First-principles data

With r²SCAN, we obtain for CRu2SiY (Cmcm, No. 63) an interband ε2 (0.5 eV) of 62, an interband ε2 (0.75 eV) of 35, an interband ε2 (1 eV) of 27, an interband ε2 (1.25 eV) of 22, an interband ε2 (1.5 eV) of 19 and an interband ε2 (2 eV) of 18. With r²SCAN+rVV10, we obtain for La6As3P2Te (C2/m) a band centre from the Fermi level (filled shells, As 4p) of -2.19 eV, an electrons per atom (filled shells, P 3p) of 3.9, a band centre from the Fermi level (filled shells, P 3p) of -2.23 eV, an electrons per atom (filled shells, Te 5s) of 1.5, a band centre from the Fermi level (filled shells, Te 5s) of -11.82 eV and an electrons per atom (filled shells, Te 5p) of 4.4. Calculations on C12H14MoO3Si (P-1, No. 2) with r²SCAN+rVV10 yield an electrons per atom (filled shells, C 2p) of 2.9, a band centre from the valence band top (filled shells, C 2p) of -4.87 eV, an electrons per atom (filled shells, O 2p) of 4.5 and a band centre from the valence band top (filled shells, O 2p) of -5.88 eV. Calculations on BrFrI2Pb (P4/mmm, No. 123) with r²SCAN+rVV10 yield a mean Bader charge (Fr) of 0.88 e, a mean Bader charge (Pb) of 1.07 e, a mean Bader charge (I) of -0.63 e and a mean Bader charge (Br) of -0.69 e.